Computed values

1. Tl2CaGeS4 in I-42m: GW (G0W0@HSE06) theoretical minimum vertical band gap 2.162 eV
2. ZrFeRhGa in F-43m, under 3 GPa: MS-B86bl theoretical minimum vertical band gap 0.198 eV